Computed values

| formula | symmetry | case | functional | remark | result | experimental value |
|---|---|---|---|---|---|---|
| orthorhombic CaInNO | Pca21 | - | HSE06 | - | calculated band gap 2.01 eV | - |
| monoclinic CsK2Cr3Te6 | C2/m | FM state | r²SCAN | - | calculated band gap 0.47 eV | - |
| PdNiInSb | P4mm | - | rMS-RPBEl | - | density of states within about 0.2 eV of the Fermi level 0.386 states/eV per atom; mean Fermi velocity 5.731 10⁵ m/s | - |
| Na2InAlS4 | I-4 | - | PBEsol | - | elastic constant C13 30.36 GPa; elastic constant C33 26.54 GPa; elastic constant C44 18.55 GPa; Poisson's ratio (Hill average) 0.351; longitudinal speed of sound in a polycrystal 4.110 km/s; transverse speed of sound in a polycrystal 1.966 km/s | - |
| ZnSiO3 | R32 | -1% biaxial strain in the (0001) plane | PBEsol | without LO-TO splitting | highest zone-center phonon 812 cm⁻¹ | - |
| tetragonal Ni9GeSb2 | P4/mmm | -2% [001] uniaxial strain | r²SCAN | - | density of states within about 0.4 eV of the Fermi level 0.677 states/eV per atom; energy relative to the unstrained cell 2.681 meV/atom; uniaxial stress, positive in tension -3.457 GPa | - |
| monoclinic Ti3Se5 | C2/c | +3.6% [010] uniaxial strain | PBEsol | - | density of states within about 0.4 eV of the Fermi level 0.658 states/eV per atom; energy relative to the unstrained cell 7.461 meV/atom; uniaxial stress, positive in tension 3.557 GPa | - |
| cubic Si3As4 | P-43m | - | PET-OMat-S (machine-learned potential) | - | volume 22.1 Å³ per atom | - |
| C8H10 | P21/c | - | HSE06+D3 | - | electron effective mass 2.06 electron masses | - |
| rhombohedral NaCl | R3m | - | r²SCAN | - | calculated band gap 5.54 eV | NaCl (Fm-3m): band gap 8.97 eV |
| rhombohedral Y3ScO6 | R-3 | - | DD-RSH-CAM | - | calculated smallest direct gap 7.473 eV | - |
| MgTaCo4Ga2 | P4/mmm | +0.75% uniaxial strain along [110] | OFR2 | - | calculated band gap 0.00 eV | - |